| crystal | symmetry | method | remark | result |
|---|---|---|---|---|
| hexagonal Ti2FeN | P6_3/mmc | r2SCAN | doubtful | bulk modulus 137 GPa |
| monoclinic In2ScAl5N8 | Cm | GW (G₀W₀@r2SCAN) | - | theoretical smallest direct gap 3.401 eV |